First-principles data

Compound & System & Functional & Remark & Result \\
\hline
H-covered Si(001)-2×1 & reaction SiCl2(g) + H* → SiHCl2* (insertion in a surface bond) at a surface Ge atom next to Ge, 2.36 nm² cell & transition-state theory on rev-vdW-DF2//r2SCAN+rVV10 & not checked against measurements & base-10 logarithm of the rate constant (s⁻¹) at 800 °C, with the adsorbed state as the initial state 9.8; base-10 logarithm of the rate constant (s⁻¹) at 1000 °C, with the adsorbed state as the initial state 10.3 \\
otherwise chlorine-terminated Si(001) 2x1 surface & reaction PH3(g) → PH2* + H* (dissociative adsorption) at the two atoms of one dimer (bare Si and bare Si), 2.36 nm² cell & transition-state theory on HSE06-D3(BJ)//r2SCAN+rVV10 & r2SCAN+rVV10 missed its lab check on barriers & base-10 logarithm of the rate constant (s⁻¹) at 400 °C, with the adsorbed state as the initial state 7.5; base-10 logarithm of the rate constant (s⁻¹) at 600 °C, with the adsorbed state as the initial state 8.7; base-10 logarithm of the rate constant (s⁻¹) at 800 °C, with the adsorbed state as the initial state 9.4; base-10 logarithm of the rate constant (s⁻¹) at 1000 °C, with the adsorbed state as the initial state 9.9 \\
amorphous SiO2 with 4.1 OH per nm² & reaction O-H* + InMe3 → O-InMe2* + CH4 (first ligand exchange), 1.45 nm² cell & transition-state theory on HSE06-D3(BJ)//r2SCAN+rVV10 & r2SCAN+rVV10 missed its lab check on barriers; one patch of a glass that a learned potential made & log_10 k(100 °C) for barrier crossing by the adsorbed reactant (k in s⁻¹) 11.2; log_10 k(200 °C) for barrier crossing by the adsorbed reactant (k in s⁻¹) 11.5; log_10 k(300 °C) for barrier crossing by the adsorbed reactant (k in s⁻¹) 11.7; log_10 k(400 °C) for barrier crossing by the adsorbed reactant (k in s⁻¹) 11.8 \\
β-Si$_{3}$N$_{4}$(0001) with 6.0 surface NH$_{2}$ and 6.0 surface NH species per square nanometre & reaction N-H* + InMe3 → N-InMe2* + CH4 (first ligand exchange), 1.50 nm² cell & transition-state theory on ωB97M-V//r2SCAN+rVV10 with a CCSD(T) cluster correction & r2SCAN+rVV10 missed its lab check on barriers & base-10 logarithm of the rate constant (s⁻¹) at 400 °C, with the adsorbed state as the initial state 2.3 \\
hydrogen-terminated Ge(110) surface & reaction GeH2(g) + H* → GeH3* (insertion in a surface bond) at a surface Ge atom, 1.36 nm² cell & transition-state theory on RPBE//r2SCAN+rVV10 & not checked against measurements & base-10 logarithm of the rate constant (s⁻¹) at 300 °C, with the adsorbed state as the initial state 12.1 \\